First-principles data

| formula | system | method | remark | isotropic component of the ¹⁷⁷Hf hyperfine tensor [MHz] | axial part (A∥ − A_iso)/2 of the ¹⁷⁷Hf hyperfine tensor [MHz] |
|---|---|---|---|---|---|
| m-HfO2 | oxygen-oxygen pair (O_i–O_i), charge +1, spin 1/2, about C1 symmetry, nucleus: Hf with 8 O at 2.04 to 2.82 Å, 2.82 Å from the atom with the most spin | DD-PBE0 on HSE06 geometries | the isotropic part lacks core polarization | 5.62 | 2.17 |